Computed values

compound & space group & method & formation energy [eV atom⁻¹] \\
\hline
TiNi2 & Fd-3m & DFT (r2SCAN) & -0.34 \\